Calculated properties

| crystal | symmetry | method | remark | magnetic moment per atom [μB per atom] | experimental value |
|---|---|---|---|---|---|
| NaSr3Ge2Ta2O12 | Pn-3m | DFT-r2SCAN | the magnetic order is undecided | 0.05 | - |
| InTaO$_4$ (indium orthotantalate) | Cmmm, #65 | DFT (LDA) | - | 0.00 | - |
| LaAsO$_3$ | P2$_1$/m, #11 | DFT-HSE06 | - | 0.00 | - |
| L10 PtZn | P4/mmm | DFT-r2SCAN | - | 0.00 | - |
| ZnO (zinc(II) oxide) | Pmmn, #59 | DFT-r2SCAN | - | 0.00 | ZnO (P63mc): saturation moment per atom = 0.0045 μB (298 K, defect-induced, 480 nm sputtered oxygen-tuned film; thicker films diamagnetic, SQUID magnetometry) |
| Cu3Mg3HgSbO8 | R-3m | r2SCAN+rVV10 | - | 0.00 | - |
| Mg$_5$Bi$_2$Te$_2$ | I$\bar{4}$2d, #122 | r2SCAN+rVV10 | - | 0.00 | - |
| Nb$_2$CoSi$_2$ | C2/m, #12 | DFT-r2SCAN | - | 0.00 | - |
| Hf$_{21}$Te$_8$Se$_6$ | Imm2, #44 | r2SCAN+rVV10 | - | 0.00 | - |
| BaCu$_7$HgIn$_7$O$_{16}$ | C2/m, #12 | DFT-HSE06 | - | 0.00 | - |
| La$_3$Os$_4$Ir$_2$ | P$\bar{3}$m1, #164 | r2SCAN+rVV10 | - | 0.00 | - |
| BiSc2SbO8 | Cm | r2SCAN+rVV10 | - | 0.00 | - |
| Ta$_2$OsAu | P4/nmm, #129 | DFT-r2SCAN | - | 0.00 | - |
| LuTe$_2$ | C2/m, #12 | DFT-r2SCAN | - | 0.00 | - |
| BaPbSeBrF | P4/nmm, #129 | optB86b-vdW | - | 0.00 | - |
| Bi23MoAs7Te24Se | Cm | r2SCAN+rVV10 | the magnetic order is undecided | 0.06 | - |